Computed values

Sm2Zr2O7 (Fd-3m), (331) surface; DFT-r2SCAN; surface energy per unit area: 1.28 J/m²
(111)-oriented tetragonal tristrontium silicate surface (No. 140); DFT-r2SCAN; surface energy per unit area: 1.12 J/m²
(100)-oriented tetragonal Mg₈Ag₄Cd surface (No. 139); DFT-r2SCAN; energy of hydrogen adsorption with the regularized-restored SCAN (r²SCAN) functional: -0.255 eV; E_ads of CO (r2SCAN): -0.51 eV; ΔE(H*) − ΔE(CO*) computed with r2SCAN: 0.25 eV
Gd3Bi2O8 (Cm); DFT-r2SCAN; atomic volume: 15.6 Å^3/atom
HoNi5Ga7 (Imm2); DFT-r2SCAN; G: 73 GPa; Young modulus: 187 GPa
rhombohedral KTaWO₆ (No. 160); DFT-r2SCAN; total magnetic moment per atom: 0.00 Bohr magnetons per atom
(0001)-oriented trigonal Ca₂(CN₂)F₂ surface (No. 164); DFT-r2SCAN; valence band maximum below the vacuum level: 5.72 eV
pyrochlore lanthanum hafnium oxide; DFT-HSE06; calculated smallest valence-to-conduction band separation at the same k-point: 5.96 eV; calculated electronic band gap Eg with SOC included: 5.87 eV; ρ_calc: 7.95 g cm⁻³; ΔE vs. competing phases: -66 meV per atom; vs measured: density 7.84 g/cm³ (pyrochlore); La2Hf2O7 (Fd-3m): band gap 5.6 eV (film, photoconductivity)
monoclinic La₈Ga₂₄Al₄C (No. 12), NSP calculation; DFT-r2SCAN; formation enthalpy: -0.51 eV per atom
triclinic Ag₁₆Ga₇SbB₈S₃₂ (No. 1), NSP calculation; r2SCANh; calculated VBM–CBM gap: 2.29 eV
monoclinic TbInGe₂O₇ (No. 5); DFT-r2SCAN; atomic volume: 13.4 Å^3/atom
LiSn3Te4 (I4/mmm); r2SCAN+rVV10; G: 20 GPa; Young modulus: 53 GPa
NbPd6Al (P4/mmm), (001) surface; DFT-r2SCAN; surface energy per unit area: 1.75 J/m²
rhombohedral La2NiMnO6 (R-3), (11-20) surface; DFT-r2SCAN; surface energy per unit area: 1.32 J/m²
orthorhombic TaCr₁₁Si₂₄ (No. 22); r2SCANh; calculated VBM–CBM gap: 0.00 eV
(101)-oriented monoclinic BaTi(AsO₄)₂ surface (No. 12); DFT-r2SCAN; valence band maximum below the vacuum level: 7.41 eV
cubic CdPd₃O₄ (No. 223); DFT-r2SCAN; G: 47 GPa; Young modulus: 130 GPa
ordered inverse spinel magnesium orthotitanate, start: r²SCAN; GW (G₀W₀@r2SCAN); calculated VBM–CBM gap: 6.09 eV
In17Al18SnP36 (Pm); r2SCANh; calculated VBM–CBM gap: 0.00 eV
Ba3CeRu2O9 (P63/mmc), (10-12) surface; DFT-r2SCAN (remark: may be polar); surface energy per unit area: 1.15 J/m²
(11-20)-oriented trigonal Rb₂PtC₂ surface (No. 164); DFT-r2SCAN; surface energy per unit area: 0.37 J/m²
Ti3Pd7 (C2/m), (10-1) surface; DFT-r2SCAN; work function Φ: 3.96 eV
(11-22)-oriented hexagonal Zr₅Sn₃N surface (No. 193); DFT-r2SCAN; surface energy per unit area: 1.47 J/m²
A15 Nb3Ge (Pm-3n), (310) surface; DFT-r2SCAN; surface energy per unit area: 2.16 J/m²